Simulation summary

La6MgSi2 (No. 71) by r2SCAN → mean Bader basin volume (La) 32.1 Å³, mean Bader basin volume (Mg) 34.2 Å³, mean Bader basin volume (Si) 31.0 Å³
LaSc2Cu4Al (No. 166) by r2SCAN → mean Bader basin volume (La) 25.2 Å³, mean Bader basin volume (Sc) 11.7 Å³, mean Bader basin volume (Cu) 21.9 Å³, mean Bader basin volume (Al) 12.1 Å³
La3YBi2 (P-4m2) by r2SCAN+rVV10 → mean Bader basin volume (La) 28.8 Å³, mean Bader basin volume (Y) 25.7 Å³, mean Bader basin volume (Bi) 44.6 Å³
InGa4Te7 (Pmn21) by r2SCAN+rVV10 → mean Bader basin volume (In) 33.4 Å³, mean Bader basin volume (Ga) 17.7 Å³, mean Bader basin volume (Te) 41.8 Å³
NbO2 (P2/c) by r2SCAN → mean Bader basin volume (O) 12.3 Å³
Cs2TlBr3 (No. 12) by r2SCAN+rVV10 → mean Bader basin volume (Cs) 40.2 Å³, mean Bader basin volume (Tl) 35.0 Å³, mean Bader basin volume (Br) 45.3 Å³
K2Zr(OH)6 (No. 148) by r2SCAN → mean Bader basin volume (K) 19.1 Å³, mean Bader basin volume (Zr) 10.1 Å³, mean Bader basin volume (O) 16.8 Å³, mean Bader basin volume (H) 1.8 Å³
TiWMoMn (No. 216) by r2SCAN → mean Bader basin volume (Ti) 9.6 Å³, mean Bader basin volume (W) 18.1 Å³, mean Bader basin volume (Mo) 16.9 Å³, mean Bader basin volume (Mn) 13.5 Å³
BaMg6Ga2 (No. 123) by r2SCAN → mean Bader basin volume (Ba) 28.8 Å³, mean Bader basin volume (Mg) 17.8 Å³, mean Bader basin volume (Ga) 42.0 Å³
Sc2Ni2Ag (No. 127) by r2SCAN → mean Bader basin volume (Sc) 10.9 Å³, mean Bader basin volume (Ni) 18.4 Å³, mean Bader basin volume (Ag) 22.6 Å³
Cu5Au4Zn2 (No. 10) by r2SCAN → mean Bader basin volume (Cu) 12.1 Å³, mean Bader basin volume (Au) 18.7 Å³, mean Bader basin volume (Zn) 11.3 Å³
YRhSi (No. 14) by r2SCAN → mean Bader basin volume (Y) 15.0 Å³, mean Bader basin volume (Rh) 23.0 Å³, mean Bader basin volume (Si) 17.6 Å³